Ti$_{5}$N (No. 15) | OFR2 | N(E) within ~0.4 eV of E$_{F}$ 0.888 states/eV per atom
Hf6CoGa2 (P-62m), Mo substituting for Hf (13-fold site), 16.7% Mo | r2SCAN+SOC | N(E) within ~0.4 eV of E$_{F}$ 0.889 states/eV per atom
Pd$_{7}$BiAs$_{2}$ (No. 69) | rev-vdW-DF2 | N(E) within ~0.4 eV of E$_{F}$ 0.479 states/eV per atom
Sr2ZrTaO6 (P-1) | MS-B86bl | N(E) within ~0.4 eV of E$_{F}$ 0.220 states/eV per atom
Sc$_{15}$Mo$_{3}$N$_{16}$F$_{2}$ (No. 2), dopants on nearby sites | r²SCAN | N(E) within ~0.4 eV of E$_{F}$ 0.279 states/eV per atom | binding energy E$_{b}$ of the defect pair (negative for attraction) 0.659 eV
Pd5PtCu4 (P2/m) | PBEsol | N(E) within ~0.4 eV of E$_{F}$ 0.886 states/eV per atom | mixing enthalpy with respect to R-3m Pt$_{3}$Cu$_{2}$ and R-3m Pd$_{3}$Cu$_{2}$ -2.232 meV/atom
LaPdGeP (No. 129), neutral V$_{\mathrm{P}}$, 32 atoms/cell | r²SCAN | N(E) within ~0.4 eV of E$_{F}$ 0.479 states/eV per atom
L12 MnNi$_{3}$ (No. 221), Mg$_{\mathrm{Mn}}$, 11.1% Mg substitution | EV93 | N(E) within ~0.4 eV of E$_{F}$ 0.990 states/eV per atom | near-E$_{F}$ spin polarization 0.55 % | net spin magnetization integrated over the cell 40.46 μ_B | highest spin magnetic moment among all atomic sites 3.249 μ_B
Pd$_{2}$CuSn (No. 123) | PBEsol | N(E) within ~0.4 eV of E$_{F}$ 0.399 states/eV per atom
Ti$_{4}$MoNi (No. 123), neutral V$_{\mathrm{Ni}}$, 24 atoms/cell | r²SCAN | N(E) within ~0.4 eV of E$_{F}$ 1.423 states/eV per atom
Sc4As3Se (Cmmm), neutral As vacancy (site 1 of 2), 32-atom cell | PBEsol | N(E) within ~0.4 eV of E$_{F}$ 0.327 states/eV per atom
CaY$_{2}$Te$_{3}$ (No. 164) | PBEsol | N(E) within ~0.4 eV of E$_{F}$ 0.409 states/eV per atom